Simulation summary

Q: What does HSE06 give for N_O in a-InGaZnO$_{4}$ (at an O site originally bonded to Ga at 1.84 Å, Ga at 1.88 Å, Zn at 2.03 Å, Fermi level at the conduction band minimum, against ½N2 and ½O2) (remark: a learned potential made the glass; not checked against measurements, and a related check on crystals missed; one site in one model)?
A: The E$_{f}$ (q = +1) is 5.68 eV and the E$_{f}$ (q = -1) is 3.89 eV.

Task: estimate the optB88-vdW//r²SCAN+rVV10 result for the reaction Si-H* + SiH2I2 → Si-SiH2I* + HI on Si(100)-(2×1), with one H on each dimer atom (1.18 nm² cell) (remark: r2SCAN+rVV10 missed its lab check on barriers; other bonds change too; the saddle may be that of another motion).
Answer: reaction barrier from the adsorbed state 1.52 eV, apparent barrier (transition state vs. separated reactants) 1.01 eV and largest barrier from any local minimum along the path 1.70 eV

Task: estimate the LDA result for cation-deficient wurtzite Al$_{0.75}$Sc$_{0.25}$N with 2.08% of cation sites vacant to compensate Hf on 6.25% of cation sites ((0001) film at 0% biaxial strain, one quasi-random Al32Sc12Hf3N48 cell) (remark: the same calculation in r2SCAN+rVV10 missed its lab check).
Answer: optical dielectric constant normal to the c-axis 5.38 and out-of-plane optical dielectric constant (parallel to c) 5.76

Q: What does HSE06 (relaxed in HSE06) give for oxygen vacancy in amorphous Ga–Zn–O (Ga:Zn = 2:1) (mean over sites) (remark: a learned potential made the glass; not checked against measurements)?
A: The smallest single-jump barrier for the vacancy to move, charge +2 is 0.81 eV.

Q: What does HSE06 ΔSCF on r²SCAN geometries give for an O atom (of a hydroxyl; neighbours Ga at 1.92 Å (which has 5 O), In at 2.21 Å (6 O), In at 2.52 Å (6 O); H at 0.969 Å; 0.97 Å from the defect) at interstitial H (charge +1; as a hydroxyl; nearest metals Ga at 2.4 Å, In at 2.6 Å, Ga at 2.9 Å, In at 3.0 Å and In at 3.2 Å) in amorphous InGaO_x (In/Ga = 1/1) (remark: a learned potential made the glass; without the cell's charged background, about 0.2 eV higher per unit of positive charge)?
A: The O 1s core-level shift (CLS) from the mean O binding energy in the pristine film is 2.13 eV.

Q: What does PBEsol ΔSCF on r²SCAN+rVV10 geometries give for a C atom (in C3NiO3; bonded to O and Ni; one of 2 alike) of reacted Ni(CO)4 (split into C3NiO3 (on Ni and Si) and CO (on Ni)) on bare NiSi(010), in the setting Pnma, whose b is the shortest axis (coverage 0.89 per nm²) (remark: not checked against measurements; the thin slab distorts; the surface is metastable, as it has a lower form; other products may be lower)?
A: The C 1s core-electron binding energy shift (ΔCEBE) from the C with bonded neighbours O and Ni in Ni(CO)$_{4}$ vapour, once the pre-adsorption work function is added to the surface value is -3.01 eV.

Q: What does LDA on r²SCAN geometries give for the anion-plane coherent twin interface on (111) in cubic ZrC (zirconium carbide) [No. 225] (remark: not checked against measurements)?
A: The fault energy per unit area is 2034 mJ/m².

Q: What does r²SCAN+rVV10 give for an unsupported (100) nanosheet comprising 8 cationic layers of t-Hf$_{0.5}$Zr$_{0.5}$O$_{2}$ (P42/nmc) (indexed on a 3.6 × 3.6 × 5.2 Å cell, Hf and Zr in alternate planes, with 1 × (O replaced by NH) on each face per 37 Å² cell) (remark: not checked against measurements; the film left that phase as it relaxed, and what it became depends on the search)?
A: The interlayer relaxation between cation layers 1 and 2 relative to the bulk (numbered from the surface, averaged over both faces) is -32.7 %, the interlayer relaxation between cation layers 2 and 3 relative to the bulk (numbered from the surface, averaged over both faces) is 36.8 %, the interlayer relaxation between cation layers 3 and 4 relative to the bulk (numbered from the surface, averaged over both faces) is -25.9 % and the interlayer relaxation between cation layers 4 and 5 relative to the bulk (numbered from the surface, averaged over both faces) is 31.4 %.